First-principles data

Calculations on wurtzite AlN with 27.1% Sc on the cation sublattice ((0001) film at -1% biaxial strain, one quasi-random Al35Sc13N48 cell) with r2SCAN+rVV10 yield a V per cation of 22.38 Å3, a ratio of lattice constants c/a of 1.583, an average internal cell parameter u, in units of c of 0.3865 and a mean biaxial stress (tension positive) of -3.5 GPa.

With r2SCAN+rVV10, we obtain for Y-doped, O-deficient tetragonal ZrO₂ (P42/nmc) with Y on 18.8% of cation sites and compensating vacancies on 4.69% of O sites (stress-free, one quasi-random Zr26Y6O61 cell) (remark: nearer to cubic than to tetragonal) a V per cation of 33.99 Å3.

Calculations on layered hexagonal phase of GaN with a lanthanum cation fraction of 33.3%, constrained to stay flat (clamped to the wurtzite phase's (0001) plane at +1% biaxial strain, one quasi-random Ga32La16N48 cell) with r2SCAN+rVV10 yield a V per cation of 30.32 Å3, a ratio of lattice constants c/a of 1.682 and a mean biaxial stress (tension positive) of -0.8 GPa.

Calculations on Gd-doped, O-deficient tetragonal HfO₂ (P42/nmc) with Gd on 12.5% of cation sites and compensating vacancies on 3.12% of O sites (clamped to the polar phase's (111) plane at +2% biaxial strain, in its own lowest orientation, one quasi-random Hf28Gd4O62 cell) with r2SCAN+rVV10 (remark: the tetragonal cell is distorted, and is tetragonal only on average) yield a V per cation of 34.31 Å3 and a mean biaxial stress (tension positive) of 4.7 GPa.